r2SCAN+D4 run on Hg7Ge5F18 (P321), (11-21) surface finished: surface energy γ = 0.17 J m-2
r²SCAN run on Nb₁₉Ge₅(221̄) surface (P2/m) finished: surface energy γ = 2.15 J m-2
r²SCAN run on Cu₆AgAu₆(110) surface (I4/mmm) finished: surface energy γ = 1.26 J m-2
r²SCAN run on rock-salt ScSe(100) surface finished: surface energy γ = 0.44 J m-2
r2SCAN+rVV10 run on Ag3TaS4 (Pmn21), (230) surface (remark: perhaps lowered by a distortion) finished: surface energy γ = 0.33 J m-2
r²SCAN run on CaRe2O8 (P213), (221) surface finished: surface energy γ = 0.28 J m-2
r²SCAN run on Y₂Sc₂Zr₂BeB₁₁(113) surface (Pm) finished: surface energy γ = 2.23 J m-2
r²SCAN run on Ca3YO4 (C2/m), (100) surface finished: surface energy γ = 0.84 J m-2
r²SCAN run on LiAg3 (I4/mmm), (112) surface finished: surface energy γ = 0.84 J m-2
r²SCAN run on Cs₄BiSb₃(001) surface (P1̄) finished: surface energy γ = 0.13 J m-2
LDA run on RePt₂(011̄1) surface (P3̄m1) finished: surface energy γ = 2.29 J m-2
r²SCAN run on GdAlNb2O6 (C2), (133) surface (remark: may be polar) finished: surface energy γ = 1.62 J m-2
r²SCAN run on RbHg₃Cd₃GeAs₃S₁₂(022̄1) surface (R3) finished: surface energy γ = 0.38 J m-2
r²SCAN run on Y₂O₂Te(001) surface (I4/mmm) (remark: may be polar) finished: surface energy γ = 1.63 J m-2
r2SCAN+rVV10 run on BeGeN₂(110) surface (Pna2₁) finished: surface energy γ = 2.35 J m-2
r²SCAN run on Na₃Li₈Er₃O₁₀(100) surface (C2/c) finished: surface energy γ = 0.70 J m-2
r2SCAN+rVV10 run on LiSrBeSi(110) surface (Cmcm) finished: surface energy γ = 0.46 J m-2
r2SCAN+U run on CrNbO₄(111̄) surface (P2/c) finished: surface energy γ = 1.17 J m-2
r²SCAN run on WTc₃(102) surface (P4₂/mmc) finished: surface energy γ = 2.97 J m-2
r²SCAN run on cubic pyrochlore Pb₂Ta₂O₇(111) surface (remark: may be polar) finished: surface energy γ = 1.42 J m-2
r2SCAN+rVV10 run on ZnTe2 (Pa-3), (110) surface (remark: perhaps lowered by a distortion) finished: surface energy γ = 0.42 J m-2
r²SCAN run on Sr₄AgHgSnSb(112) surface (P4/mmm) finished: surface energy γ = 0.58 J m-2
r²SCAN run on Nb₆IrSi(101) surface (Pmna) finished: surface energy γ = 2.47 J m-2
r2SCAN+rVV10 run on Mg₂ZnSe₆(102̄) surface (P2₁/c) finished: surface energy γ = 0.46 J m-2
r²SCAN run on LiBaYCd₃Sb₄(102) surface (P2₁/m) finished: surface energy γ = 0.46 J m-2
r²SCAN run on Si₂₀BC₁₈N(100) surface (Pmm2) (remark: may be polar) finished: surface energy γ = 3.09 J m-2
r2SCAN+rVV10 run on Ta₃W₄GeSi₁₃(001) surface (C2) finished: surface energy γ = 2.40 J m-2
r²SCAN run on Ca₆ZrO₈(311) surface (Fm3̄m) finished: surface energy γ = 1.42 J m-2
r²SCAN run on CaCdS2 (P3m1), (01-12) surface finished: surface energy γ = 0.55 J m-2
r²SCAN run on orthorhombic perovskite NaMgH₃(001) surface finished: surface energy γ = 0.56 J m-2
GGA-PBEsol run on cubic WC(110) surface (remark: perhaps lowered by a distortion) finished: surface energy γ = 1.74 J m-2; vs measured: WC (P-6m2): mean surface energy = 2.8 J/m²
r²SCAN run on Ni2In-type MnCoSi(112̄0) surface finished: surface energy γ = 2.02 J m-2